Simulation summary

Sc2GeN (space group P63/mmc, hexagonal), interstitial B (B_i); DFT-r2SCAN; binding energy of one added B atom: -0.50 eV; volume that one added B atom takes up: 6.5 Å³; change of the cell's net moment with one B atom added: 0.00 μB
Ba4Nb2O9 (space group P63/m, hexagonal), interstitial B (B_i); DFT-r2SCAN; binding energy of one added B atom: -1.76 eV; volume that one added B atom takes up: 7.8 Å³; change of the cell's net moment with one B atom added: 1 μB
hcp Fe, interstitial B (B_i); DFT-r2SCAN; binding energy of one added B atom: 0.91 eV; volume that one added B atom takes up: 6.1 Å³; change of the cell's net moment with one B atom added: -1.66 μB
MgRu2O6 (space group P42/mnm, tetragonal), interstitial B (B_i); r2SCAN+U; binding energy of one added B atom: 5.02 eV; volume that one added B atom takes up: 8.9 Å³; change of the cell's net moment with one B atom added: 1 μB
Sc8C3N (space group R-3m, rhombohedral), interstitial B (B_i); DFT-r2SCAN; binding energy of one added B atom: -0.08 eV; volume that one added B atom takes up: 6.7 Å³; change of the cell's net moment with one B atom added: 0.00 μB
Zr6P2O (space group C2/m, monoclinic), interstitial B (B_i); DFT-r2SCAN; binding energy of one added B atom: 1.25 eV; volume that one added B atom takes up: 8.5 Å³; change of the cell's net moment with one B atom added: 0.00 μB
Sc3Ge4 (space group Cmcm, orthorhombic), interstitial B (B_i); DFT-r2SCAN; binding energy of one added B atom: -0.92 eV; volume that one added B atom takes up: 3.5 Å³; change of the cell's net moment with one B atom added: 0.00 μB
MnP-type PdGe, interstitial B (B_i); DFT-r2SCAN; binding energy of one added B atom: -2.53 eV; volume that one added B atom takes up: 13.2 Å³; change of the cell's net moment with one B atom added: 0.00 μB
Ba2Pd9Sb3 (space group C2/c, monoclinic), interstitial B (B_i); DFT-r2SCAN; binding energy of one added B atom: -0.37 eV; volume that one added B atom takes up: 24.4 Å³; change of the cell's net moment with one B atom added: 0.00 μB
FeCo7 (space group Fm-3m, cubic), interstitial B (B_i); DFT-r2SCAN; binding energy of one added B atom: -0.97 eV; volume that one added B atom takes up: 5.6 Å³; change of the cell's net moment with one B atom added: -1.53 μB
MnFe6Co5 (space group Cmmm), interstitial B; DFT-r2SCAN; binding energy of one added B atom: -1.16 eV; volume that one added B atom takes up: 7.5 Å³; change of the cell's net moment with one B atom added: -1.29 μB
MnFe3Si4 (space group R3), interstitial B; DFT-r2SCAN; binding energy of one added B atom: -1.43 eV; volume that one added B atom takes up: 6.1 Å³; change of the cell's net moment with one B atom added: -2.9 μB
RuPt8 (space group I4/mmm, tetragonal), interstitial B (B_i); DFT-r2SCAN; binding energy of one added B atom: 0.16 eV; volume that one added B atom takes up: 9.7 Å³; change of the cell's net moment with one B atom added: -0.30 μB
Ti4Ta2C5 (space group C2/m, monoclinic), interstitial B (B_i); DFT-r2SCAN; binding energy of one added B atom: 0.33 eV; volume that one added B atom takes up: 2.1 Å³; change of the cell's net moment with one B atom added: 0.00 μB
Pt2Ga2Al (space group P-3m1, trigonal), interstitial B (B_i); DFT-r2SCAN; binding energy of one added B atom: -2.56 eV; volume that one added B atom takes up: 12.7 Å³; change of the cell's net moment with one B atom added: 0.00 μB
MgAl6O10 (space group Cm, monoclinic), interstitial B (B_i); DFT-r2SCAN (remark: may include the filling of a band); binding energy of one added B atom: -8.44 eV
alpha-Si3N4 (space group P31c), interstitial B; DFT-r2SCAN (remark: with the framework broken); binding energy of one added B atom: -5.64 eV
ordered TiGe1.5Si0.5 (space group C2221, orthorhombic), interstitial B (B_i); DFT-r2SCAN; binding energy of one added B atom: -1.62 eV; volume that one added B atom takes up: 5.9 Å³; change of the cell's net moment with one B atom added: 0.00 μB
Fe5Co (space group Cmmm), interstitial B; DFT-r2SCAN; binding energy of one added B atom: -0.92 eV; volume that one added B atom takes up: 8.6 Å³; change of the cell's net moment with one B atom added: -1.32 μB
Fe3AlSi2 (space group P4/mmm, tetragonal), interstitial B (B_i); DFT-r2SCAN; binding energy of one added B atom: -2.32 eV; volume that one added B atom takes up: 10.5 Å³; change of the cell's net moment with one B atom added: 0.00 μB
Ni3Si4 (space group R-3m), interstitial B; DFT-r2SCAN (remark: with one Ni atom pushed out of its site, with the framework broken); binding energy of one added B atom: -0.80 eV
ZrTi4N6 (space group Cmcm, orthorhombic), interstitial B (B_i); DFT-PBEsol; binding energy of one added B atom: 0.91 eV; volume that one added B atom takes up: 1.4 Å³; change of the cell's net moment with one B atom added: 0.00 μB
CaGdO2 (space group R-3m), interstitial B; DFT-r2SCAN (remark: with one O atom pushed out of its site); binding energy of one added B atom: -2.18 eV; volume that one added B atom takes up: 22.8 Å³
Ti4GaN2 (space group Cmcm, orthorhombic), interstitial B (B_i); DFT-r2SCAN; binding energy of one added B atom: -2.29 eV; volume that one added B atom takes up: 8.9 Å³; change of the cell's net moment with one B atom added: 0.00 μB